DFT results

Co1 Fe1 Mn3 Ni1 Pd2 (C2/m) by BEEF-vdW (remark: doubtful: it includes the strain energy of another functional's geometry) => ΔE$_{mix}$ vs. I4/mmm Fe$_{4}$CoPd$_{2}$Ni and I4/mmm Mn$_{4}$CoPd$_{2}$Ni 29.50 meV atom⁻¹